| Formula | Symmetry | System | experiment | Theory | Remark | Result |
|---|---|---|---|---|---|---|
| rhombohedral Y2CS | #160 | -2.25% biaxial strain in the (11-20) plane, other dimensions held | - | WC | - | theoretical lowest direct band-gap energy E_dir 0.174 eV |
| cubic HfCuNiAl | #216 | - | - | LDA | - | atomic volume 13.6 Å³ per atom |
| tetragonal IrPt3 | #139 | - | - | PET-MAD-S 1.6 (machine-learned potential) | - | ΔE_f 0.07 eV per atom |
| rhombohedral Sc2GeSnO6 | #146 | - | - | MGGAC | - | m_e* 0.78 m0 |
| face-centered cubic Au | - | - | electron–phonon coupling constant 0.13 (femtosecond pump-probe reflectivity) | PBEsol | - | λ 0.168; electronic MFP λ_e (T = 300 K) 36.11 nm |
| orthorhombic In2AlAs2N | #44 | - | - | PET-OMat-S (machine-learned potential) | - | lowest ω_opt(Γ) (< 0 if imaginary) 33.29 cm-1 |
| monoclinic MgAl2F8 | #12 | - | - | HSE06+D3(BJ) | - | ΔE_f -3.60 eV per atom |
| Hf2WAl3 | R-3m | +3% uniaxial strain along [0001] | - | r2SCAN+SOC | - | atomic volume 17.7 Å³ per atom |
| Na2Li2BaP2 | R-3m | - | - | r2SCAN | - | m_e* 0.42 m0 |
| stannite Cu2CdSiTe4 | I-42m | - | - | r2SCAN | - | ΔE_f -0.23 eV per atom |
| tetragonal W2Ge3 | #139 | - | - | PET-OMat-S (machine-learned potential) | - | bulk elastic modulus 174 GPa |
| hexagonal LiBC | #187 | - | - | PET-OMAD-S (machine-learned potential) | - | lowest ω_opt(Γ) (< 0 if imaginary) 369.0 cm-1 |
| rhombohedral GaTe | #166 | -1.5% uniaxial strain along [11-20] | - | r2SCAN+D3(BJ) | - | lowest ω_opt(Γ) (< 0 if imaginary) 48.39 cm-1 |
| Ag2NaTa3O9 | P-3m1 | - | - | r2SCAN-L | doubtful | m_e* 0.44 m0 |
| tetragonal CoGa2 | #123 | - | - | rev-vdW-DF2 | - | Debye temperature (elastic) 402.3 K |
| orthorhombic Ag4BrCl3 | #38 | - | - | PBEsol | doubtful | average electronic part of the relative permittivity 4.168; static refractive index n(0) averaged over directions 2.042 |